Simulation summary

crystal & symmetry & system & theory & remark & me* [m₀] \\
\hline
ZrIn2Cl6 & R-3 & lattice parameters set to In2ZrBr6 values & DFT (LDA) & doubtful: the result may have an error that comes from the set-up or the analysis & 2.25 \\
MgSiN2 (magnesium silicon nitride) & Cm & lattice parameters set to MgGeN2 values & DFT-HSE06 & - & 0.30 \\